Calculated properties

optB88-vdW//r2SCAN+rVV10 predicts that the reaction HfCp2Me2 → C12H15Hf* + H* (by C-H scission; HfCp2Me2 = bis(cyclopentadienyl)dimethylhafnium) at a full inhibitor layer of butanal (bound by butanal → C4H7O* + ½ H2; 3.8 per nm²), less one molecule per cell, on clean (0001) surface of ruthenium (1.57 nm² of surface per supercell) (remark: not checked against measurements; an unconfirmed saddle) has an energy of the transition state with respect to the separated reactants of -0.55 eV, a barrier height measured from the adsorbed state of 0.52 eV and a shift of the transition-state energy by the inhibitor, inhibited less uninhibited surface, each at its best site of 0.42 eV.
transition-state theory on optB88-vdW//r2SCAN+rVV10 predicts that the reaction Ru(EtCp)2 → C14H17Ru* + H* (by C-H scission, on the surface's metal atoms; Ru(EtCp)2 = bis(ethylcyclopentadienyl)ruthenium) at a full inhibitor layer of 1-octanethiol (bound by OctSH → C8H17S* + ½ H2; 5.6 per nm²) on bare TiN(100) slab (in-plane cell area 1.78 nm², pressure of the gas 10 Pa) (remark: not checked against measurements; from a constrained structure, not a true saddle; with estimated vibrations) has a log10 of the reactive sticking coefficient at 250 °C of -66.9.
optB88-vdW//r2SCAN+rVV10 predicts that the reaction C4H9S* → C4H8 + SH* at a full inhibitor layer of butanethiol (bound by BuSH → C4H9S* + ½ H2; 5.7 per nm²) on bare Ir(111) (1.59 nm² cell) (remark: r2SCAN+rVV10 missed its lab check on layers' densities and losses; a structure isn't fully relaxed) has an activation energy Ea of 1.56 eV.
transition-state theory on optB88-vdW//r2SCAN+rVV10 gives the reaction [C4H9S]* + MoCl5 → Cl* + [C4H9S]MoCl4 at a full inhibitor layer of butanethiol (bound by BuSH + F* → C4H9S* + HF; 4.2 per nm²), less one molecule per cell, on amorphous HfO2 bearing 6.7 fluorine atoms per square nanometer (in-plane cell area 1.19 nm², pressure of the gas 10 Pa) (remark: not checked against measurements; from a constrained structure, not a true saddle; one patch of a glass that a learned potential made; the slab has a lower form; the top may be a constrained point on the way into the layer; with estimated vibrations) a log10 of the net rate per site in s⁻¹ at 250 °C, ignoring competing reactions of 3.4, a log10 of the net rate per site in s⁻¹ at 400 °C, ignoring competing reactions of 2.4 and a log10 of the net rate per site in s⁻¹ at 550 °C, ignoring competing reactions of 1.7.
r2SCAN+rVV10 gives the reaction C4H9S* + H2O → BuSH + OH* at a full inhibitor layer of butanethiol (bound by BuSH + OH* → C4H9S* + H2O; 4.1 per nm²) on amorphous MoO3 with 4.1 OH per nm² (a model of molybdenum's native oxide) (1.46 nm² cell) (remark: this method missed its lab check on layers' densities and losses; one patch of a glass that a learned potential made) an E(separated products) − E(separated reactants) of 0.20 eV.
transition-state theory on rev-vdW-DF2//r2SCAN+rVV10 gives the reaction [C6H5N]H* + Ru(EtCp)2 → [C6H5N]Ru(EtCp)* + EtCpH (Ru(EtCp)2 = bis(ethylcyclopentadienyl)ruthenium) at a full inhibitor layer of aniline (bound by aniline → C6H6N* + ½ H2; 3.9 per nm²), less one molecule per cell, on Mo(110), with half a layer of O in threefold hollows (2×1) (1.82 nm² cell, gas at 10 Pa) (remark: not checked against measurements; from a constrained structure, not a true saddle; with estimated vibrations) a log10[k(250 °C)/s⁻¹] for the adsorbed precursor state reacting of -30.5.
rev-vdW-DF2//r2SCAN+rVV10 gives the reaction Mn(iPr-amd)2 → C16H33MnN4* + H* (by C-H scission; Mn(iPr-amd)2 = bis(N,N'-diisopropylacetamidinato)manganese) on clean (111) surface of copper (1.48 nm² of surface per supercell) (remark: r2SCAN+rVV10 missed its lab check on barriers; crowded by its periodic images) an energy of the transition state with respect to the separated reactants of -0.75 eV.
transition-state theory on ωB97M-V//r2SCAN+rVV10 gives the reaction [C4H12NSi]* + Ru(cymene)(chd) → [C4H12NSi]Ru(cymene)* + chd (Ru(cymene)(chd) = (1,3-cyclohexadiene)(p-cymene)ruthenium) at a full inhibitor layer of bis(dimethylamino)dimethylsilane (bound by SiMe2(NMe2)2 + H* → SiC4H12N* + C2H7N; 0.7 per nm²) on methylated a-SiO2 (SiOCH model) with 2.8 Si-CH3 and 1.4 OH per nm² (in-plane cell area 1.45 nm², pressure of the gas 10 Pa) (remark: not checked against measurements; from a constrained structure, not a true saddle; one patch of a glass that a learned potential made; the products lie above the transition state; the slab may have a lower form; the top may be a constrained point on the way into the layer; with estimated vibrations) a log10 of the net rate per site in s⁻¹ at 150 °C, ignoring competing reactions of -22.1, a log10 of the net rate per site in s⁻¹ at 250 °C, ignoring competing reactions of -18.2 and a log10 of the net rate per site in s⁻¹ at 350 °C, ignoring competing reactions of -15.8.
transition-state theory on rev-vdW-DF2//r2SCAN+rVV10 gives MoCl5 adsorbed on a full inhibitor layer of phenol (bound by phenol → C6H5O* + ½ H2; 2.7 per nm²), less one molecule per cell, on clean (110) surface of tungsten (1.48 nm² of surface per supercell) (remark: not checked against measurements; with estimated vibrations) a molecular desorption activation energy from the local Arrhenius slope at 400 °C of 4.04 eV, a decadic logarithm of the molecular desorption rate constant in s⁻¹ at 250 °C of -20.3, a decadic logarithm of the molecular desorption rate constant in s⁻¹ at 400 °C of -11.6 and a decadic logarithm of the molecular desorption rate constant in s⁻¹ at 550 °C of -6.1.
transition-state theory on rev-vdW-DF2//r2SCAN+rVV10 gives the reaction O-[C3H9Si]* + MoO2Cl2 → O-MoO2Cl* + [C3H9Si]Cl at a full inhibitor layer of (dimethylamino)trimethylsilane (bound by SiMe3(NMe2) + H* → SiC3H9* + C2H7N; 2.3 per nm²) on hydroxylated rutile SnO2(110), with 4.7 terminal OH and 4.7 bridging OH per nm² (1.29 nm² cell, gas at 10 Pa) (remark: not checked against measurements; an unconfirmed saddle; sensitive to the slab's thickness; with estimated vibrations) a log10[k(400 °C)/s⁻¹] for the adsorbed precursor state reacting of -4.5.
ωB97M-V//r2SCAN+rVV10 gives the reaction Ru(EtCp)* + H2 → RuH* + EtCpH on β-Si3N4(0001) with 6.0 OH and 6.0 NH per nm², carrying the product of O-H* + Ru(EtCp)(NC4H4) → O-Ru(EtCp)* + pyrrole (1.50 nm² of surface per supercell) (remark: not checked against measurements; other bonds change too; the slab has a lower form) an energy change of reaction from isolated reactants to adsorbed products of -0.59 eV, an E(separated products) − E(separated reactants) of 2.35 eV and a reaction energy for desorption of the gaseous product of 2.94 eV.
r2SCAN+rVV10 gives the reaction Ru(cymene)(chd) → Ru(cymene)* + chd* (Ru(cymene)(chd) = (1,3-cyclohexadiene)(p-cymene)ruthenium) on clean (0001) surface of cobalt (1.47 nm² of surface per supercell) (remark: not checked against measurements) a ΔEr for forming the adsorbed products from the non-interacting reactants, with the surface annealed of -3.16 eV.
r2SCAN+rVV10 gives the reaction O-H* + Ru(EtCp)2 → O-Ru(EtCp)* + EtCpH (Ru(EtCp)2 = bis(ethylcyclopentadienyl)ruthenium) on hydroxylated wurtzite ZnO(0001), with 5.6 bridging OH per nm² (1.08 nm² cell) (remark: this method missed its lab check on barriers; a higher saddle may lie on the way; the polar slab has an unscreened field) a barrier height measured from the adsorbed state of 1.91 eV and an energy of the transition state with respect to the separated reactants of 0.75 eV.
transition-state theory on r2SCAN+rVV10 predicts that the reaction MoF6 → MoF5* + F* at a full inhibitor layer of butylphosphonic acid (bound by BuPO3H2 + OH* → PC4H10O3* + H2O; 5.4 per nm²) on amorphous Al2O3 with 7.2×10¹⁴ OH/cm² (in-plane cell area 1.11 nm², pressure of the gas 10 Pa) (remark: not checked against measurements; from a constrained structure, not a true saddle; one patch of a glass that a learned potential made; the reference layer relaxed to a lower form; the slab has a lower form; with estimated vibrations) has a log10[k(400 °C)/s⁻¹] for the adsorbed precursor state reacting of -29.7.
r2SCAN+rVV10 predicts that the reaction O-H* + HfCp(NMe2)3 → O-Hf(C5H5)(NMe2)2* + HNMe2 (HfCp(NMe2)3 = (cyclopentadienyl)tris(dimethylamido)hafnium) on amorphous InGaZnO4 with 6.9 OH per nm² (1.16 nm² cell) (remark: one patch of a glass that a learned potential made; the slab has a lower form) has a transition-state Bader charge of the reacting O atom of -1.31 e, a transition-state Bader charge of the reacting H atom of 0.60 e, a transition-state Bader charge of the reacting Hf atom of 2.42 e and a transition-state Bader charge of the reacting N atom of -1.23 e.
transition-state theory on rev-vdW-DF2//r2SCAN+rVV10 gives tricarbonyl(trimethylenemethane)ruthenium adsorbed on a full inhibitor layer of aniline (bound by aniline → C6H6N* + ½ H2; 3.0 per nm²) on clean (111) surface of rhodium (in-plane cell area 0.99 nm², pressure of the gas 10 Pa) (remark: not checked against measurements; its electronic state is in doubt; r2SCAN+rVV10's magnetism here may be an artefact; with estimated vibrations) a lg θeq for molecular adsorption at 250 °C, with no reactions considered of -8.2.
optB88-vdW//r2SCAN+rVV10 gives the reaction [C6H6N]* + Ru(EtCp)2 → EtCp* + [C6H6N]Ru(EtCp) (Ru(EtCp)2 = bis(ethylcyclopentadienyl)ruthenium) at a full inhibitor layer of aniline (bound by aniline → C6H6N* + ½ H2; 4.3 per nm²), less one molecule per cell, on bare NiAl(110) (0.92 nm² cell) (remark: not checked against measurements; a higher saddle may lie on the way; a lower path may exist; from a constrained structure, not a true saddle) an energy of the transition state with respect to the separated reactants of 3.08 eV.
transition-state theory on r2SCAN+rVV10 predicts that the reaction [C6H6N]* + HfCl4 → Cl* + [C6H6N]HfCl3 at a full inhibitor layer of aniline (bound by aniline + OH* → C6H6N* + H2O; 3.3 per nm²), less one molecule per cell, on hydroxylated hexagonal La2O3(0001), with 10.0 OH per nm² (1.20 nm² cell, gas at 10 Pa) (remark: not checked against measurements; from a constrained structure, not a true saddle; the constraint may raise the top; the products lie above the transition state; the slab has a lower form; the surface has many forms, and lower ones may exist; with estimated vibrations) has a log10 of the prefactor of the reaction from the adsorbed state in s⁻¹ at 250 °C of 13.1 and a log10[k(250 °C)/s⁻¹] for the adsorbed precursor state reacting of 7.3.
r2SCAN+rVV10 gives the reaction Si-H* + Ru(PhEt)(Et-chd) → Si-Ru(Et-chd)(PhEt·H)* (Ru(PhEt)(Et-chd) = (1-ethyl-1,4-cyclohexadiene)(ethylbenzene)ruthenium) on SiC (4H polytype, (0001) surface, one H bound to each top Si) (0.98 nm² of surface per supercell) (remark: this method missed its lab check on barriers; a higher saddle may lie on the way; a lower path may exist; on the hexagonally stacked one of this polytype's two terraces) an energy of the transition state with respect to the separated reactants of 1.77 eV.
transition-state theory on r2SCAN+rVV10 gives H2O adsorbed on a full inhibitor layer of butylphosphonic acid (bound by BuPO3H2 → PC4H10O3* + H*; 2.8 per nm²) on wurtzite-type CoO(0001) surface with a bridging OH coverage of 5.7 nm⁻² (model of the native oxide of Co) (1.40 nm² of surface per supercell) (remark: this method missed its lab check on layers' densities and losses; includes a rearrangement of the surface) a molecular desorption activation energy from the local Arrhenius slope at 250 °C of 0.37 eV, a log₁₀ of the Arrhenius prefactor for desorption of the intact molecule, in s⁻¹, at 250 °C of 16.6, a decadic logarithm of the molecular desorption rate constant in s⁻¹ at 150 °C of 12.2 and a decadic logarithm of the molecular desorption rate constant in s⁻¹ at 250 °C of 13.0.
RPBE//r2SCAN+rVV10 gives the reaction Ru(dmbd)(CO)3 → C9H9O3Ru* + H* (by C-H scission, with the H going to the surface's N; Ru(dmbd)(CO)3 = tricarbonyl(2,3-dimethylbutadiene)ruthenium) on distorted bare cubic TaN(100) surface (1.54 nm² of surface per supercell) (remark: r2SCAN+rVV10 missed its lab check on barriers; a structure isn't fully relaxed; its electronic state is in doubt; the ideal slab's distortion is peculiar to this cell) an energy of the transition state with respect to the separated reactants of 1.30 eV.